First-principles data

## N dangling bond (backed by two Si) with Se in place of the N near the interface of SiO2 on Si3N4, in the amorphous Si<sub>3</sub>N<sub>4</sub>, 4.4 Å away from interface 1
HSE06 results
remark: one site in one model; this method missed its lab check
A<sub>iso</sub>(77Se) of the atom with the highest spin population, q = +1: 80.6 MHz